Calculated properties

AlFe$_{2}$Ir$_{2}$SnTi$_{2}$ (space group P$\bar{4}$m2), -2% uniaxial deformation along [110] by HISS -> electronic DOS in a window of about ±0.2 eV centered on the Fermi energy 0.103 states/eV per atom, near-E$_{F}$ spin polarization 97.90 %
Al (space group Fm-3m) by MS2 -> electronic DOS in a window of about ±0.2 eV centered on the Fermi energy 0.386 states/eV per atom, ⟨v$_{F}$⟩ 15.04 10⁵ m/s
Au$_{2}$GaMg$_{2}$ (space group Immm), biaxially strained by +2% in the (010) plane by BLYP (remark: doubtful: it relaxed to a cell whose proportions differ from the given one's by over 8%) -> electronic DOS in a window of about ±0.2 eV centered on the Fermi energy 0.302 states/eV per atom, E(ε) − E(0) 0.764 meV atom⁻¹, avg. in-plane stress (+ = tension) 0.640 GPa
Ru7Al3 (space group C2/m), at 8 GPa by TM -> electronic DOS in a window of about ±0.2 eV centered on the Fermi energy 0.728 states/eV per atom
Ni3In (space group P63/mmc), -1.6% uniaxial strain along [0001] by r2SCAN -> electronic DOS in a window of about ±0.2 eV centered on the Fermi energy 0.808 states/eV per atom, near-E$_{F}$ spin polarization -58.82 %, highest spin magnetic moment among all atomic sites 0.312 Bohr magnetons, E(ε) − E(0) 2.464 meV atom⁻¹, uniaxial stress (tension positive) -4.026 GPa
TiNbSe (space group P4/nmm) by HSE06+D3(BJ) -> electronic DOS in a window of about ±0.2 eV centered on the Fermi energy 0.389 states/eV per atom
Al$_{2}$CSc$_{4}$SiZr$_{2}$ (space group I4/mmm), -3.6% uniaxial deformation along [100] by PBEsol -> electronic DOS in a window of about ±0.2 eV centered on the Fermi energy 0.473 states/eV per atom, E(ε) − E(0) 10.33 meV atom⁻¹, uniaxial stress (tension positive) -4.525 GPa
Ca2MnBiO6 (space group C2/m), -2.4% uniaxial strain along [010] by WC -> electronic DOS in a window of about ±0.2 eV centered on the Fermi energy 0.274 states/eV per atom, near-E$_{F}$ spin polarization 26.63 %, highest spin magnetic moment among all atomic sites 2.617 Bohr magnetons
SnAs2Se2Te2 (space group I-4m2), on the lattice of SnSb2Se2Te2 by MN15-L (remark: doubtful) -> electronic DOS in a window of about ±0.2 eV centered on the Fermi energy 0.343 states/eV per atom
BaF$_{6}$Mo (space group R$\bar{3}$), +1.12% shear, axes [11$\bar{2}$0] and [0001] by r2SCAN (remark: doubtful: the average over energy may be far from the value at the Fermi level itself, and can even change the other way) -> electronic DOS in a window of about ±0.2 eV centered on the Fermi energy 0.995 states/eV per atom
Mo2Si (space group P-31m), +1.5% biaxial strain in the (0001) plane, other dimensions held by PBEsol -> electronic DOS in a window of about ±0.2 eV centered on the Fermi energy 0.459 states/eV per atom, E(ε) − E(0) 7.507 meV atom⁻¹, avg. in-plane stress (+ = tension) 4.775 GPa
SmAsSe (space group P4/nmm), -3.6% biaxial strain in the (001) plane by PBEsol -> electronic DOS in a window of about ±0.2 eV centered on the Fermi energy 2.828 states/eV per atom, near-E$_{F}$ spin polarization 89.30 %, highest spin magnetic moment among all atomic sites 5.179 Bohr magnetons, E(ε) − E(0) 30.58 meV atom⁻¹, avg. in-plane stress (+ = tension) -6.141 GPa